Task: estimate the GGA-PBEsol result for Pt2VSc [Amm2] (on the lattice of ScTaPt2).
Answer: average DOS within approximately ±0.2 eV of the Fermi level 0.871 states/eV per atom, mean Fermi speed 2.252 10⁵ m/s, DOS spin polarization near E_F -4.58 % and maximum spin magnetic moment on a single atom 0.788 μB